DFT results

| Crystal | System | Method | Remark | Si 2p core-level shift relative to the same atom in the defect-free structure [eV] |
|---|---|---|---|---|
| SiO2 film on the Si(001) substrate in model 3 | Si atom (bonded to 1 O at 1.64 Å and 3 Si at 2.33 to 2.35 Å; 2.9 Å from the defect's centre; 2.4 Å into the Si from the interface) at a regular Si-Si bond with added F (charge 0; spin moment 1 μB; 0.5 Å into the Si from the interface) in a stack | HSE06 ΔSCF | atoms' shifts narrowly missed their lab check; one small model of the interface; the mean of any spin-split line; the passivant doesn't stay bonded at the defect; the named bond stays whole, and another breaks; the frozen core made Si's shifts 12% too large in test molecules | 0.05 |